C7H9N (Fdd2, No. 43), pressurized to 1 GPa by r²SCAN+D3(BJ) => calculated minimum direct band gap 4.335 eV